DFT results

Within PBE0-D3(BJ), the gas-phase reaction BMe2(iBu) → BMe2 + iBu (remark: not checked against measurements) is found to have a bond dissociation enthalpy at 298 K of 405.8 kJ/mol and a reaction entropy at 298 K and 1 bar of 196 J/(mol K). The reaction Si-O + HCl → Si-Cl + H-O of one molecule with one Si-O bond in a-Si₂N₂O (attack at the Si of one SiO3N1 unit, 1.6 Å bond taken as typical, leaving O shared by 2 Si with a bridging angle of 145°) was studied in r²SCAN+rVV10 (remark: this method missed its lab check on reaction energies; a learned potential made the glass; other bonds change too; the attacked bond doesn't fully break), where its free energy of reaction (each gas at 1 bar, 25 °C) equals 2.24 eV, its free energy of reaction (each gas at 1 bar, 400 °C) equals 2.86 eV and its free energy of reaction (each gas at 1 bar, 900 °C) equals 3.67 eV. Within harmonic transition-state theory on RPBE//rev-vdW-DF2, the reaction RuCp2* → Ru(cyclo[CCHCHCHCH])(Cp)* + H* on Ru(0001) precovered with 7.5 H per nm² (1.59 nm² of surface per periodic cell) (remark: any barrier to entering the layer is left out; may be too fast, as any rise to the separated fragments isn't counted) is found to have a log10 of the reaction probability per collision from the gas (300 °C, if the layer doesn't block it) of -9.7. Within PBEsol ΔSCF on r²SCAN+rVV10 geometries, a surface Al atom (bonded to 4 O; 3.0 Å below the adsorbate-free surface's top heavy atom) beside reacted W(NtBu)2(NMe2)2 (turned into C12H31N4W (with H from the slab, on O)) on a-Al₂O₃ functionalized with OH at 7.2 groups/nm² (coverage = 0.45/nm2) (remark: its lab check passed, but had no case like this; one small patch, and a learned potential made the glass; the surface is metastable, as it has a lower form; its calibration, in a metal, may not carry over; other products may be lower) is found to have a core-level Al 2p3/2 binding energy (from the vacuum level of the adsorbate-free surface, calibrated to one measured line) of 79.13 eV.